Compound; Case; Theory; Remark; Result
gas-phase reaction WCl2(NH2)4 → WCl2(NH2)3 + NH2; -; ωB97M-V//PBE0-D3(BJ); not checked against measurements; "ΔH_diss(298 K) of the bond 177.8 kJ/mol; reaction free energy at 298 K and 1 bar 129 kJ/mol; reaction free energy at 500 K and 1 bar 96 kJ/mol; reaction free energy at 700 K and 1 bar 64 kJ/mol"
an isolated pair of neutral As and Sr atoms; lowest electronic state found, relative to the separate atoms; scalar-relativistic r2SCAN; not checked against measurements; "interaction potential at an internuclear distance of 0.7 Å 620.7 eV; interaction potential at an internuclear distance of 0.8 Å 375.0 eV; interaction potential at an internuclear distance of 0.9 Å 239.9 eV; interaction potential at an internuclear distance of 1 Å 158.7 eV; interaction potential at an internuclear distance of 1.1 Å 106.4 eV; interaction potential at an internuclear distance of 1.2 Å 71.32 eV"
ordinary Hf–O bond in the vicinity of the interface of amorphous HfO2 on amorphous In3GaZn2O8; 0.8 Å into the amorphous HfO2 from interface 1, total charge 0, reaction: Hf-O + H2 → Hf-H + H-O; RPBE + transition-state theory with a kT/h prefactor; "one path at one site in one model; not checked against measurements"; "base-10 logarithm of the zero-point-corrected forward rate in s⁻¹ at 125 °C 6.0; base-10 logarithm of the zero-point-corrected forward rate in s⁻¹ at 400 °C 9.1; log10(k_reverse [s⁻¹]) at 125 °C, incl. ZPE 7.7; log10(k_reverse [s⁻¹]) at 400 °C, incl. ZPE 10.0"
hydrogen-passivated (2×1) reconstruction of the silicon (001) surface, outside the reaction site; reaction SbH3(g) → SbH2* + H* (dissociative adsorption) at the two atoms of one dimer (bare Si and bare Si), 2.36 nm² cell; HSE06-D3(BJ)//r2SCAN+rVV10; r2SCAN+rVV10 missed its lab check on barriers; "activation barrier relative to the adsorbed state 0.46 eV; ΔETS with reactants at infinite separation as reference -0.54 eV; Ea,rev 2.37 eV"
thermal ALD of RhSi on Si-terminated MnP-type RhSi(011) (axes b < a < c) from Rh(Me-amd)(CO)2, then SiH3CH3; doses: 10 Pa for 2 s then 100 Pa for 10 s, with 5 s purges, Me-amd: N,N'-dimethylacetamidinate; a mean-field microkinetic model on RPBE//rev-vdW-DF2 (worse than guessing on published processes); "this model missed its lab check; growth from the precursor alone may be false; the precursor already loosens a ligand as it lands; the model has no sink for the precursor's carbon, so any that stays limits growth; no growth of RhSi, with solid C favoured; that may be false, as this functional puts deposition too far uphill; not yet steady"; "net growth per cycle (GPC) of Rh at 100 °C 0.010 atoms/nm²; net growth per cycle (GPC) of Si at 100 °C 0.00 atoms/nm²"
the aqueous equilibrium [Cu(H2O)6]²⁺ + C2H4NO2⁻ ⇌ [Cu(C2H4NO2)(H2O)4]⁺ + 2 H2O; ligand, in any protonation state: glycinate; LC-ωPBE-D3(BJ)/SMD//B3LYP-D4 with no outer waters; "the same calculation in ωB97M-V/SMD missed its lab check; the method's mean absolute error on like measurements is 8.8 log units"; log stability constant (log₁₀ K) at 25 °C 20.7
the reaction RuCl2* + H* → RuCl* + HCl* on Ru(0001); -; r2SCAN+rVV10//rev-vdW-DF2; "the same calculation in rev-vdW-DF2 missed its lab check; only an estimate, as no saddle converged"; activation energy relative to the separately adsorbed reactants 2.06 eV
4H-SiC; yttrium-on-silicon substitution, 4H polytype, charge 0, spin 1/2, on the quasi-cubic site of Si, about Cs symmetry, nucleus: C with 4 Si at 1.86 to 1.90 Å, 2.72 Å from the atom with the most spin, mean of 2 alike; PBEsol on HSE06 geometries; -; "A_iso(¹³C) 7.79 MHz; dipolar ¹³C hyperfine coupling constant T (A∥ = a_iso + 2T) 6.45 MHz; site spin magnetisation (Voronoi-cell integration) 0.058 electrons"
organosilicate glass (SiCOH) with one methyl group to each Si (modelled as Si22C22O33H66); reaction Si-O + HBr → Si-Br + H-O of one molecule with one Si-O bond, at one 1.64 Å bond picked for a low transition state, with the attacked Si bonded to O at 1.62, O at 1.64, O at 1.65 and C at 1.84 Å, and the leaving O to 2 Si at an angle of 127° to the bond; r2SCAN+rVV10; "this method missed its lab check on reaction energies; the glass is a bond-switching model"; product-state energy with the free molecule plus empty glass as the zero of energy (negative = more stable) 0.14 eV
the reaction HCl* + O* → OH* + Cl* on Co/Si-terminated CoSi2(110); -; RPBE//rev-vdW-DF2; "a lower minimum lies just before the saddle; the top lies below the separated reactants or products"; activation energy relative to the separately adsorbed reactants -0.07 eV
β-Si3N4(0001) with 6.0 NH2 and 6.0 NH per nm²; "C atom (in C2H4O; bonded to H, O and C, and to N of the surface) of reacted MeCHO (turned into C2H6NO (with NH2 from the slab, on Si)), coverage 0.67 per nm²"; r2SCAN ΔSCF on r2SCAN+rVV10 geometries; "not checked against measurements; other products may be lower"; "core-level C 1s binding-energy shift (relative to C bonded to H, O and C in gaseous MeCHO) -2.95 eV; initial-state part of the C 1s shift (relative to C bonded to H, O and C in gaseous MeCHO) -1.07 eV; final-state (screening) part of the C 1s shift (relative to C bonded to H, O and C in gaseous MeCHO) -1.88 eV"
SiO2 on the {0001} faces of 4H-SiC; "Si atom (bonded to 2 O at 1.64 Å and 2 C at 1.88 to 1.91 Å; bonded to the added C; 1.2 Å into the amorphous SiO2 from the interface at the C face (000-1) of 4H-SiC) at interstitial C (charge 0; 2.2 Å into the amorphous SiO2 from the interface at the C face (000-1) of 4H-SiC) in a stack"; PBEsol ΔSCF on HSE06 geometries; "atoms' shifts narrowly missed their lab check; one small model of the interface; atoms move off their sites; the frozen core made Si's shifts 12% too large in test molecules"; "Si 2p BE shift vs. the same atom without the defect -0.62 eV; Si 2p core-level shift in the initial-state approximation, with respect to the same atom in the absence of the defect -0.30 eV; final-state component of the Si 2p CLS vs. the same atom in the defect-free cell -0.32 eV"
amorphous SiO2 with 4.1 OH/nm²; full inhibitor layer of trimethoxy(phenyl)silane (bound by SiPh(OMe)3 + H* → SiC8H11O2* + CH4O), 1.45 nm² cell, 2.1 molecules per nm²; r2SCAN+rVV10; "one patch of a glass that a learned potential made; the slab has a lower form; this layer may not form"; "slab HOMO energy vs. vacuum -6.25 eV; energy of the slab's lowest empty electronic level with the vacuum level at zero -1.37 eV"
a single Cu adatom on Cu(100) with Al in a quarter of its top layer; -; r2SCAN+rVV10; the added element's arrangement is assumed; "distance to the closest Cu atom at the energetically most favorable site 2.39 Å; height above the topmost atom of the clean surface at the most stable adsorption site 1.52 Å; Bader charge in the ground-state adsorption site -0.33 e; abs(ms) of the adatom from Hirshfeld partitioning, lowest-energy adsorption site 0.00 Bohr magnetons"
H-terminated Si0.5Ge0.5(100)-(2×1) with one H per dimer atom; etch step (*GeH)(*Si)2SiH + H2O(g) → (*Si)2SiH(OH) + *GeH2 (H2O breaking the Si-Ge dimer bond), at the Si that starts bonded to H at 1.49, Si at 2.35, Si at 2.36 and Ge at 2.46 Å, whose 2.46 Å bond breaks, 1.22 nm² cell; r2SCAN+rVV10; one random arrangement of the alloy; "change in outward dipole moment per cell from the initial surface to the transition state 0.37 e Å; Hirshfeld charge on the reacting Ge atom at the transition state -0.03 e; Hirshfeld charge on the reacting Si atom at the transition state 0.14 e; Hirshfeld charge on the reacting O atom at the transition state -0.14 e; Hirshfeld charge on the reacting H atom at the transition state 0.14 e; out-of-plane dipole change per cell with the reaction products still adsorbed (relative to the surface before reaction, positive outwards) 0.06 e Å"
tin-doped HfO2 in the polar Pca2_1 phase, Sn on 12.5% of cation sites; stress-free, one quasi-random Hf28Sn4O64 cell, uniform polarization reversal through the tetragonal structure; DFT-LDA; "not checked against measurements; the tetragonal structure is no minimum here, so the path may pass by others"; "activation barrier for ferroelectric switching 71.1 meV per formula unit; energy of the switched state relative to the initial state, with the dopant sites unchanged -0.3 meV per formula unit; half the switched polarization along c 54.1 μC/cm²"
gas-phase dissociative electron attachment e⁻ + BCl3(SMe2) → BCl2(SMe2)⁻ (as loosely held pieces) + Cl; -; CCSD(T)//ωB97X-D3(BJ); not checked against measurements; thermochemical reaction threshold ΔE(0 K) 3.64 eV
GaMe3 adsorbed on GaN(0001), with NH2 on three in four of the top Ga atoms and NH3 on the rest; coverage 0.95 per nm², intact; r2SCAN+rVV10; "not checked against measurements; the slab has an unscreened polarization field"; adsorption energy E_ads (negative = exothermic) -0.82 eV
a-InGaZnO4 (cooling rate 3 K/ps); "In atom (bonded to 6 O; 3.91 Å from the defect) at an O vacancy holding one H (charge -1; as H on metal; the missing O was bonded to 2 In and 1 Ga; nearest metals Ga at 1.7 Å, In at 1.8 Å, In at 2.2 Å, Ga at 3.3 Å and Zn at 3.5 Å)"; DFT (r2SCAN); "not checked against measurements; a learned potential made the glass; it may ionize in a larger cell; metals trap two of the electrons, and in HSE06 such forms are almost never as stable as charge +1; without the cell's charged background, about 0.2 eV higher per unit of positive charge; with the core hole its sign may differ"; "In 1s binding energy shift in the initial-state approximation, relative to the In mean in the pristine film 0.10 eV; In 1s binding energy shift without final-state effects, relative to the same atom in the absence of the defect -0.15 eV"
gaseous PtF2⁻; doublet, anion of: platinum difluoride; ωB97X-D3(BJ); -; "ω_1 (harmonic, 4 modes in ascending order) 132 cm-1; ω_2 (harmonic, 4 modes in ascending order) 136 cm-1; ω_3 (harmonic, 4 modes in ascending order) 534 cm-1; ω_4 (harmonic, 4 modes in ascending order) 557 cm-1"
the gas-phase ion-pair formation e⁻ + CoCp2 → CoCp⁺ + Cp⁻ + e⁻; -; ωB97M-V//ωB97X-D3(BJ); "not checked against measurements; a ground state's spin is unsure"; thermochemical reaction threshold ΔE(0 K) 8.47 eV
InN; magnesium-on-indium substitution, charge -1, no free-carrier scattering, 1e20 defects/cm³, 300 K, relaxation-time approximation; PBEsol (partly with r2SCAN force constants) + T-matrix and Boltzmann transport; "the same calculation in r2SCAN missed its lab check on dopants that give free carriers; the defect's scattering is probably a little low; the host's gap nearly or wholly closes in this functional"; "phonon frequency at 50% cumulative lattice thermal conductivity 1.7 THz; MFP below which phonons contribute 50% of the lattice thermal conductivity 360 nm"
gaseous Mo(CO)4(CNMe); name: tetracarbonyl(methyl isocyanide)molybdenum; ωB97M-V//ωB97X-D3(BJ); -; vertical ionization energy 7.32 eV
reaction Ta((CH3)3CNH)(NH)* → Ta((CH3)3CN)(NH)* + H* on N-terminated ε-TaN(10-11); -; RPBE//rev-vdW-DF2; this method puts whole depositions too far uphill; reaction energy E_rxn, non-interacting separate adsorbates -0.72 eV
AlN(10-10), with one OH on each top Al and one H on each top N; reaction O-H* + SiMe3(NMe2) → O-SiMe3* + HNMe2 (first ligand exchange), 0.93 nm² cell; HSE06-D3(BJ)//r2SCAN+rVV10; r2SCAN+rVV10 missed its lab check on barriers; "activation barrier relative to the adsorbed state 1.04 eV; ΔETS with reactants at infinite separation as reference 0.26 eV; Ea,rev (from adsorbed products) 1.59 eV; overall reaction barrier, maximum energy rise from any state to a subsequent state, including product desorption 1.04 eV"
cod adsorbed on Si-terminated IrSi(011) (axes b < a < c); cod: 1,5-cyclooctadiene; rev-vdW-DF2; this method missed its lab check; "E_ads (negative if bound) -1.87 eV; E_f (vs. CH4(g), H2(g)) 6.32 eV"
a regular Ga-O bond near the interface of amorphous Al2O3 on amorphous InGaZn4O7; 0.3 Å into the amorphous InGaZn4O7 from interface 1, total charge 0, reaction: Ga-O + H2 → Ga-H + H-O; hybrid DFT (HSE06); "one path at one site in one model; an end point may not be fully relaxed; not checked against measurements"; "energy of the initial state with respect to the neutral site plus free H2 1.21 eV; apparent activation energy relative to the separated neutral site and gas-phase H2 2.18 eV"
aqueous equilibrium [Ce(H2O)9]⁴⁺ ⇌ [Ce(OH)(H2O)7]³⁺ + H2O + H⁺; -; PBE0-D3(BJ)/SMD//B3LYP-D4 with no outer waters and a literature proton hydration energy; "the same calculation in ωB97M-V/SMD missed its lab check; the method's mean absolute error on like measurements is 4.1 log units"; dissociation constant (pKa, 25 °C) -10.7
electron-attachment-induced cleavage of vapor-phase SO(OH) into neutral S(OH) and the atomic oxygen anion; -; r2SCAN-D4//ωB97X-D3(BJ); not checked against measurements; thermochemical reaction threshold ΔE(0 K) 3.66 eV
non-crystalline HfO2 carrying 6.7 fluorine atoms per nm² of surface; "surface Hf atom (bonded to 5 O and F, and to N of the adsorbate; 3.3 Å below the adsorbate-free surface's top heavy atom) beside intact adsorbed pyridine, coverage 0.84 per nm²"; r2SCAN on r2SCAN+rVV10 geometries; "one small patch, and a learned potential made the glass; the surface is metastable, as it has a lower form"; "initial-state Bader charge of Hf (no core hole) 2.65 e; Bader charge of Hf with the core hole (hole charge included) 2.79 e"
clean (110) surface of NiAl; Al atom (bonded to 3 Cl, and to Ni of the surface) of intact adsorbed AlCl3, coverage 1.08 per nm²; PBEsol ΔSCF on r2SCAN+rVV10 geometries; its lab check passed, but had no case like this; ΔEB(Al 2p3/2) relative to the substrate line 1.36 eV
rutile TiO2; manganese interstitial defect; DD-RSH-CAM; "a lower state may be missing; less sure for a partly filled d or f shell; an unsure finite-size correction; this method missed its lab check"; "(7+/4+) defect level above the top of the valence band 0.55 eV; (7+/4+) defect level below the bottom of the conduction band 3.53 eV"